Computed values

When the aqueous cleavage of the W-O bond of WO2(OH)-OWO2OH (a cluster model of WO3) by two HF (3 further explicit waters, etchant at 1 mol/L, its parts already together, a path on which the metal first binds the new group) is calculated with LC-ωPBE-D3(BJ)/SMD//B3LYP-D4 (remark: this method missed its lab check; includes the metal's uptake of water; the metal may hold too few waters; forms with a further bridge, which can be much lower, were left out), the Gibbs energy ΔG of the post-reactive complex relative to the reactants at infinite separation (25 °C) is -49.5 kJ/mol.

We ran PBE0-D3(BJ)/SMD//B3LYP-D4 on HF attack on a SiF3-N(CH3)2 cluster representing SiCN with Si–N bond rupture in aqueous medium (3 further explicit waters, etchant at 1 mol/L, associative path) (remark: this method missed its lab check) and found that its Gibbs energy ΔG of the post-reactive complex relative to the reactants at infinite separation (25 °C) is -111.8 kJ/mol.

When the aqueous cleavage of the Si-Si bond of SiH2F-SiH3 (a cluster model of silicon) by HF2⁻ with NH4⁺ (3 further explicit waters, etchant at 1 mol/L, its parts already together, associative path) is calculated with PBE0-D3(BJ)/SMD//B3LYP-D4 (remark: this method missed its lab check), the Gibbs energy ΔG of the post-reactive complex relative to the reactants at infinite separation (25 °C) is -97.5 kJ/mol.

When Si-Ge bond breaking by F⁻(aq) in SiGe modeled as a Si(OH)2F-GeH3 cluster (3 further explicit waters, etchant at 1 mol/L, associative path) is calculated with r²SCAN-D4/SMD//B3LYP-D4 (remark: this method missed its lab check), the Gibbs energy ΔG of the post-reactive complex relative to the reactants at infinite separation (25 °C) is -93.4 kJ/mol.

We ran r²SCAN-D4/SMD//B3LYP-D4 on the aqueous cleavage of the Si-O bond of SiF3-OAl(OH)2(H2O) (a cluster model of a silicate of Al) by water (3 further explicit waters, in pure water, associative path) (remark: this method missed its lab check; includes the metal's uptake of water; the metal may hold too few waters; forms with a further bridge, which can be much lower, were left out) and found that its Gibbs energy ΔG of the post-reactive complex relative to the reactants at infinite separation (25 °C) is -0.3 kJ/mol.

We ran LC-ωPBE-D3(BJ)/SMD//B3LYP-D4 on the cleavage of the Si–N bond in the cluster model Si(OSiH3)2(NH2)–NHSiH3 of silicon oxynitride by two HF in water (3 further explicit waters, etchant at 1 mol/L, its parts already together, associative path) (remark: this method missed its lab check) and found that its Gibbs energy ΔG of the post-reactive complex relative to the reactants at infinite separation (25 °C) is -54.6 kJ/mol.

We ran PBE0-D3(BJ)/SMD//B3LYP-D4 on the aqueous cleavage of the Y-O bond of Y(OH)2(H2O)-OSi(OH)3 (a cluster model of a silicate of Y) by HF2⁻ (3 further explicit waters, etchant at 1 mol/L, a path on which the metal first binds the new group) (remark: this method missed its lab check; includes the metal's uptake of water; the metal may hold too few waters; forms with a further bridge, which can be much lower, were left out) and found that its Gibbs energy ΔG of the post-reactive complex relative to the reactants at infinite separation (25 °C) is -81.9 kJ/mol.

We ran ωB97M-V/SMD//B3LYP-D4 on the aqueous cleavage of the Ge-O bond of Ge(OH)3-OSiH3 (a cluster model of SiGe's oxide) by oxalic acid (3 further explicit waters, etchant at 1 mol/L, associative path) (remark: this method missed its lab check) and found that its Gibbs energy ΔG of the post-reactive complex relative to the reactants at infinite separation (25 °C) is 20.6 kJ/mol.

When the aqueous YF2(H2O)-OY(OH)2(H2O) + H2O2 reaction (Y–O cleaved, etchant O–O bond preserved, Y2O3 cluster model) (3 further explicit waters, etchant at 1 mol/L, a path on which the metal first binds the new group) is calculated with ωB97M-V/SMD//B3LYP-D4 (remark: this method missed its lab check; includes the metal's uptake of water; the metal may hold too few waters; forms with a further bridge, which can be much lower, were left out), the Gibbs energy ΔG of the post-reactive complex relative to the reactants at infinite separation (25 °C) is -77.9 kJ/mol.

When the Si-Si bond-breaking attack of NH2O⁻(aq) on the Si(SiH3)3-SiH3 cluster model of silicon (3 further explicit waters, etchant at 1 mol/L, associative path) is calculated with LC-ωPBE-D3(BJ)/SMD//B3LYP-D4 (remark: this method missed its lab check), the Gibbs energy ΔG of the post-reactive complex relative to the reactants at infinite separation (25 °C) is -17.1 kJ/mol.

We ran LC-ωPBE-D3(BJ)/SMD//B3LYP-D4 on neutral Si–O bond hydrolysis in Si(OSiH3)F2–OSiH3 (SiO2 cluster model) in water (2 further explicit waters, in pure water, associative path) (remark: this method missed its lab check) and found that its Gibbs energy ΔG of the post-reactive complex relative to the reactants at infinite separation (25 °C) is 31.6 kJ/mol.

When aqueous Si–F bond breaking by H2O with HF as promoter in Si(SiH3)3–F (cluster model for Si following halogen-based etching) (3 further explicit waters, etchant at 1 mol/L, associative path) is calculated with ωB97M-V/C-PCM//B3LYP-D4 (remark: this method missed its lab check), the Gibbs energy ΔG of the post-reactive complex relative to the reactants at infinite separation (25 °C) is 46.5 kJ/mol.

When the aqueous cleavage of the Si-Sb bond of SiF3-SbH2 (a cluster model of antimony-doped silicon) by HF (3 further explicit waters, etchant at 1 mol/L, associative path) is calculated with LC-ωPBE-D3(BJ)/SMD//B3LYP-D4 (remark: this method missed its lab check), the Gibbs energy ΔG of the post-reactive complex relative to the reactants at infinite separation (25 °C) is -69.8 kJ/mol.

When neutral Si–O bond hydrolysis in Si(OH)2F–OSiH3 (SiO2 cluster model) in water (2 further explicit waters, in pure water, associative path) is calculated with ωB97M-V/SMD//B3LYP-D4 (remark: this method missed its lab check), the Gibbs energy ΔG of the post-reactive complex relative to the reactants at infinite separation (25 °C) is 24.1 kJ/mol.

When Sc-O bond breaking by F⁻(aq) in Sc2O3 modeled as a ScF2(H2O)-OSc(OH)2(H2O) cluster (3 further explicit waters, etchant at 1 mol/L, a path on which the metal first binds the new group) is calculated with r²SCAN-D4/SMD//B3LYP-D4 (remark: this method missed its lab check; includes the metal's uptake of water; the metal may hold too few waters; forms with a further bridge, which can be much lower, were left out), the Gibbs energy ΔG of the post-reactive complex relative to the reactants at infinite separation (25 °C) is -76.7 kJ/mol.

When the aqueous oxidation of the Ge-Si bond of Ge(OH)3-SiH3 (a cluster model of SiGe) by H2O2 with HCl (3 further explicit waters, etchant at 1 mol/L, its parts already together, multistep oxidation) is calculated with r²SCAN-D4/SMD//B3LYP-D4 (remark: this method missed its lab check), the Gibbs energy ΔG of the post-reactive complex relative to the reactants at infinite separation (25 °C) is -435.0 kJ/mol.

When Si–O bond scission in Si(CH3)(OH)2–OSi(OH)3 (low-k SiCOH cluster model) by H3PO4 together with H3O⁺ in water (3 further explicit waters, etchant at 1 mol/L, its parts already together, associative path) is calculated with ωB97M-V/C-PCM//B3LYP-D4 (remark: this method missed its lab check), the Gibbs energy ΔG of the post-reactive complex relative to the reactants at infinite separation (25 °C) is 35.1 kJ/mol.

We ran ωB97M-V/SMD//B3LYP-D4 on the wet-etch step in which F⁻(aq) cleaves the Si-Si bond of Si(OH)3-Si(SiH3)(GeH3)2 (cluster model of SiGe) (3 further explicit waters, etchant at 1 mol/L, associative path) (remark: this method missed its lab check) and found that its Gibbs energy ΔG of the post-reactive complex relative to the reactants at infinite separation (25 °C) is -71.9 kJ/mol.

We ran r²SCAN-D4/SMD//B3LYP-D4 on NH3-promoted Si–N hydrolysis of the silicon nitride model cluster Si(NHSiH3)(NH2)2-NHSiH3 in water (3 further explicit waters, etchant at 1 mol/L, associative path) (remark: this method missed its lab check) and found that its Gibbs energy ΔG of the post-reactive complex relative to the reactants at infinite separation (25 °C) is -30.8 kJ/mol.

We ran r²SCAN-D4/SMD//B3LYP-D4 on HF2⁻ etching of the Sn–O bond in Sn(OH)3–OIn(OH)2(H2O) in aqueous solution, as a cluster model of an oxide of In, Ga, Zn or Sn such as IGZO or ITO (3 further explicit waters, etchant at 1 mol/L, a path on which the metal first binds the new group) (remark: this method missed its lab check; includes the metal's uptake of water; the metal may hold too few waters; forms with a further bridge, which can be much lower, were left out) and found that its Gibbs energy ΔG of the post-reactive complex relative to the reactants at infinite separation (25 °C) is -131.7 kJ/mol.

When Si–Ge bond cleavage in SiH2(GeH3)-GeH3 (a cluster model of SiGe) by OH⁻ in aqueous solution (2 further explicit waters, etchant at 1 mol/L, associative path) is calculated with r²SCAN-D4/SMD//B3LYP-D4 (remark: this method missed its lab check), the Gibbs energy ΔG of the post-reactive complex relative to the reactants at infinite separation (25 °C) is -59.2 kJ/mol.

When the aqueous cleavage of the Zr-O bond of Zr(OH)3-OZr(OH)3 (a cluster model of ZrO2) by HF with H3O⁺ (3 further explicit waters, etchant at 1 mol/L, its parts already together, a path on which the metal first binds the new group) is calculated with PBE0-D3(BJ)/SMD//B3LYP-D4 (remark: this method missed its lab check; includes the metal's uptake of water; the metal may hold too few waters; forms with a further bridge, which can be much lower, were left out), the Gibbs energy ΔG of the post-reactive complex relative to the reactants at infinite separation (25 °C) is -129.0 kJ/mol.

We ran LC-ωPBE-D3(BJ)/SMD//B3LYP-D4 on Sn–O bond cleavage in Sn(OH)F2-OSn(OH)3 (a cluster model of SnO2) by HF2⁻ in aqueous solution (3 further explicit waters, etchant at 1 mol/L, a path on which the metal first binds the new group) (remark: this method missed its lab check; includes the metal's uptake of water; the metal may hold too few waters; forms with a further bridge, which can be much lower, were left out) and found that its Gibbs energy ΔG of the post-reactive complex relative to the reactants at infinite separation (25 °C) is -176.7 kJ/mol.

When Si–N bond cleavage in Si(CH2SiH3)(OH)2-NHSiH3 (SiCN cluster model) by HO2⁻ in aqueous solution with the anion's O–O bond left intact (3 further explicit waters, etchant at 1 mol/L, associative path) is calculated with PBE0-D3(BJ)/SMD//B3LYP-D4 (remark: this method missed its lab check), the Gibbs energy ΔG of the post-reactive complex relative to the reactants at infinite separation (25 °C) is -17.3 kJ/mol.

When neutral Si–O bond hydrolysis in SiF3–OSiF3 (SiO2 cluster model) in water (3 further explicit waters, in pure water, associative path) is calculated with LC-ωPBE-D3(BJ)/SMD//B3LYP-D4 (remark: this method missed its lab check), the Gibbs energy ΔG of the post-reactive complex relative to the reactants at infinite separation (25 °C) is -9.8 kJ/mol.

When H3PO4 attack on a WO2(OH)-OWO2OH cluster representing WO3 with W–O bond rupture in aqueous medium (1 further explicit water, etchant at 1 mol/L, a path on which the metal first binds the new group) is calculated with ωB97M-V/C-PCM//B3LYP-D4 (remark: this method missed its lab check; includes the metal's uptake of water; the metal may hold too few waters; forms with a further bridge, which can be much lower, were left out), the Gibbs energy ΔG of the post-reactive complex relative to the reactants at infinite separation (25 °C) is -0.5 kJ/mol.

When hydrolysis of the Si–Si bond in the SiGe cluster model Si(OH)3-Si(SiH3)2GeH3 in aqueous solution (3 further explicit waters, in pure water, associative path) is calculated with ωB97M-V/C-PCM//B3LYP-D4 (remark: this method missed its lab check), the Gibbs energy ΔG of the post-reactive complex relative to the reactants at infinite separation (25 °C) is -80.4 kJ/mol.

When H3O⁺-assisted Si–O bond scission by aqueous H3PO4 in the Si(OH)3–OB(OH)2 cluster model of borosilicate glass (3 further explicit waters, etchant at 1 mol/L, its parts already together, associative path) is calculated with LC-ωPBE-D3(BJ)/SMD//B3LYP-D4 (remark: this method missed its lab check), the Gibbs energy ΔG of the post-reactive complex relative to the reactants at infinite separation (25 °C) is 24.6 kJ/mol.

When HF2⁻-mediated Si–N bond breaking in the SiF3-NHSiH3 cluster model of silicon nitride in water (2 further explicit waters, etchant at 1 mol/L, associative path) is calculated with r²SCAN-D4/SMD//B3LYP-D4 (remark: this method missed its lab check), the Gibbs energy ΔG of the post-reactive complex relative to the reactants at infinite separation (25 °C) is -75.2 kJ/mol.

We ran ωB97M-V/C-PCM//B3LYP-D4 on the aqueous cleavage of the Si-Si bond of Si(SiH3)(OH)2-SiH3 (a cluster model of silicon) by HF2⁻ (6 further explicit waters, etchant at 1 mol/L, associative path) (remark: this method missed its lab check) and found that its Gibbs energy ΔG of the post-reactive complex relative to the reactants at infinite separation (25 °C) is -108.0 kJ/mol.

We ran PBE0-D3(BJ)/SMD//B3LYP-D4 on the Si-O bond-breaking step in wet etching of low-k SiCOH (modeled by the Si(CH3)F2-OSiH3 cluster) by HF in water (3 further explicit waters, etchant at 1 mol/L, associative path) (remark: this method missed its lab check) and found that its Gibbs energy ΔG of the post-reactive complex relative to the reactants at infinite separation (25 °C) is 35.7 kJ/mol.

We ran ωB97M-V/C-PCM//B3LYP-D4 on the aqueous oxidation of the Ge-Si bond of GeH2(SiH3)-SiH3 (a cluster model of SiGe) by HO2⁻ (4 further explicit waters, etchant at 1 mol/L, multistep oxidation) (remark: this method missed its lab check) and found that its Gibbs energy ΔG of the post-reactive complex relative to the reactants at infinite separation (25 °C) is -418.8 kJ/mol.